Crystal  Symmetry  Case  Theory  Result
ZnAl2GeO6  R3, no. 146  at the lattice parameters of ZnAl2SnO6  DFT-r2SCAN  mean nearest-neighbor separation 1.917 angstrom; average Ge-site bond length (6 nearest neighbors) 1.937 angstrom
MgZrN2  R-3m, no. 166  under biaxial strain of -3% in the (0001) plane  DFT-PBEsol  average volume per atom 10.8 Å³/atom
HfIr2In  I4/mmm, no. 139  -  DFT-r2SCAN  lattice parameter a 4.315 angstrom; c-axis lattice parameter 7.241 angstrom; ρ 16.70 g/cm3; mean nearest-neighbor separation 2.816 angstrom
BiSc3S2Te4  R3m, no. 160  -  rVV10  average volume per atom 28.9 Å³/atom